Simulation summary

- amorphous oxide with a metal composition of In:Ga:Zn = 5:1:3, O atom (bonded to 2 In and 1 Ga; 2.88 Å from the defect) at an O vacancy (charge 0; the missing O was bonded to 2 In, 1 Ga and 1 Zn; nearest metals In at 1.7 Å, In at 1.9 Å, Zn at 2.6 Å, Ga at 3.2 Å and Ga at 3.3 Å): DFT (r2SCAN) (remark: not checked against measurements; a learned potential made the glass; with the core hole its sign may differ) initial-state O 1s binding-energy shift (relative to its element's mean in the defect-free film) 0.00 eV, initial-state O 1s binding-energy shift (relative to the same atom without the defect) -0.12 eV
- non-crystalline In-Ga oxide of metal composition In:Ga = 1:5, O atom (bonded to 1 In and 2 Ga; 3.09 Å from the defect) at an O vacancy holding two H (charge 0; as two H on metals; the missing O was bonded to 3 Ga; nearest metals Ga at 1.9 Å, Ga at 1.9 Å, Ga at 2.1 Å, Ga at 3.1 Å and Ga at 3.6 Å): DFT (r2SCAN) (remark: not checked against measurements; a learned potential made the glass; with the core hole its sign may differ) initial-state O 1s binding-energy shift (relative to its element's mean in the defect-free film) -0.37 eV, initial-state O 1s binding-energy shift (relative to the same atom without the defect) 0.06 eV
- amorphous-phase Ga₂O₃, O atom (bonded to 3 Ga; 2.94 Å from the defect) at an O vacancy holding two H (charge 0; as two H on metals; the missing O was bonded to 3 Ga; nearest metals Ga at 1.7 Å, Ga at 2.1 Å, Ga at 2.9 Å, Ga at 3.2 Å and Ga at 3.5 Å): DFT (r2SCAN) (remark: not checked against measurements; a learned potential made the glass; with the core hole its sign may differ) initial-state O 1s binding-energy shift (relative to its element's mean in the defect-free film) -0.79 eV, initial-state O 1s binding-energy shift (relative to the same atom without the defect) -0.40 eV
- non-crystalline In-Ga oxide of metal composition In:Ga = 3:1, O atom (bonded to 3 In and 1 Ga; 3.92 Å from the defect) at interstitial H (charge -1; as a hydroxyl; nearest metals Ga at 2.3 Å, Ga at 2.4 Å, In at 2.8 Å, In at 3.0 Å and In at 3.1 Å): DFT (r2SCAN) (remark: not checked against measurements; a learned potential made the glass; it may ionize in a larger cell; metals trap two of the electrons, and in HSE06 such forms are almost never as stable as charge +1; without the cell's charged background, about 0.2 eV higher per unit of positive charge; with the core hole its sign may differ) initial-state O 1s binding-energy shift (relative to its element's mean in the defect-free film) 0.10 eV, initial-state O 1s binding-energy shift (relative to the same atom without the defect) 0.06 eV